Computed values

At the GGA-PBE level, the (010) surface of Cu2SnS3 in Cc (17.1 Å film) shows an electron affinity χ of 4.87 eV.

At the rev-vdW-DF2 level, a 2D form of monoclinic CrCl3 (layer count 1) shows an electron affinity χ of 4.99 eV.

At the r²SCAN+rVV10 level, a sheet of MoSSe in Cm (5 layers) (remark: doubtful) shows an electron affinity χ of 4.47 eV.

At the r²SCAN level, the (0001) 4H-Ge surface (hydrogen-terminated film, 20.0 Å thick) shows an electron affinity χ of 4.13 eV.

According to GGA-PBEsol, the (001) ordered Hf0.75Ti0.25O2 surface in Immm, #71 (film 10.0 angstroms in thickness) has an electron affinity χ of 5.48 eV.

At the r²SCAN+rVV10 level, a 2D form of ordered W0.5Mo0.5SSe in Pm, #6 (layer count 1) (remark: doubtful) shows an electron affinity χ of 4.39 eV.

At the WC level, the (11-20) Y2ScAlO6 surface in P-6m2, #187 (film 7.0 angstroms in thickness) shows an electron affinity χ of 1.75 eV.

At the HSE level, the (10-11) TiO2 surface in P3221, #154 (film 3.9 angstroms in thickness) shows an electron affinity χ of 4.25 eV. When TiO2 (phase not stated) is measured, the electron affinity is 3.9 eV.